Calculated properties

Fe-Pt-Mn compound FePt<sub>2</sub>Mn (space group C2/m, No. 12)
functional: HISS
remark: doubtful: the cell isn't fully relaxed
computed energy gap: 0.00 eV

GeS<sub>2</sub>Sb<sub>2</sub>Te<sub>2</sub> (space group R3m, No. 160)
functional: LDA
remark: without LO-TO splitting
highest-frequency Γ mode without LO–TO splitting: 246 1/cm

Co-Ni compound CoNi<sub>5</sub> (space group P4/mmm, No. 123), uniaxially strained by -0.8% along [110]
functional: MEAM (force field)
volume per atom: 10.9 Å3/atom

Ta-W-Co compound Ta<sub>3</sub>WCo<sub>2</sub> (space group Fmm2, No. 42), biaxially strained by +0.75% in the (001) plane
functional: r²SCAN
lowest ω<sub>opt</sub>(Γ) (< 0 if imaginary): 87.09 1/cm

zirconium tin oxide ZrSnO<sub>4</sub> (space group I4<sub>1</sub>/a, No. 88)
functional: r2SCAN+D3(BJ)
maximum zone-centre vibrational frequency of the computational cell: 730.1 1/cm

lithium strontium zinc fluoride LiSrZnF<sub>6</sub> (space group P312, No. 149), biaxially strained by +0.75% in the (0001) plane
functional: WC
lowest ω<sub>opt</sub>(Γ) (< 0 if imaginary): 70.10 1/cm

GeNaSb (space group R3m, No. 160)
functional: r²SCAN
ΔE<sub>f</sub>: -0.26 eV/atom

RhB2 (space group Pmmn)
functional: HSE
volume per atom: 9.1 Å3/atom

titanium tantalum carbide TiTa<sub>3</sub>C<sub>2</sub> (space group P3m1, No. 156)
functional: HSE
computed energy gap: 0.00 eV

D019 InNi<sub>3</sub>, biaxially strained by +3% in the (11-20) plane
functional: GGA-PBEsol
magnetization M: 0.13 Bohr magnetons per atom

CuNb<sub>2</sub>OS<sub>5</sub> (space group P1, No. 1), uniaxially strained by +1.5% along [010]
functional: r²SCAN
volume per atom: 21.5 Å3/atom

rubidium silver thallium iodide Rb<sub>2</sub>AgTlI<sub>4</sub> (space group P2/m, No. 10)
functional: AK13
remark: doubtful
average electron effective mass: 1.81 m_0

AgCdCuSe<sub>4</sub>Sn (space group I-4, No. 82)
functional: GGA-PBEsol
Hill shear modulus: 17.28 GPa
polycrystalline Young's modulus (Hill): 47.14 GPa
single-crystal elastic constant C11: 69.35 GPa
single-crystal elastic constant C12: 49.97 GPa
single-crystal elastic constant C13: 51.61 GPa
single-crystal elastic constant C33: 76.03 GPa

indium gallium aluminum phosphide In<sub>2</sub>GaAl<sub>3</sub>P<sub>6</sub> (space group P31m, No. 157)
functional: r2SCAN+D3(BJ)
computed direct band gap: 2.080 eV

Ta3Nb2 (space group R-3m)
functional: GGA-PBEsol
lowest ω<sub>opt</sub>(Γ) (< 0 if imaginary): 108.5 1/cm

Sr-Ca-Rh-Sn compound SrCaRh<sub>2</sub>Sn<sub>2</sub> (space group Imma, No. 74)
functional: HISS
near-Fermi-level density of states (DOS, window half-width ≈ 0.4 eV): 0.447 states/eV per atom
energy relative to the composition-weighted average of SrRhSn and CaRhSn in their P4/nmm forms: 4.967 meV/atom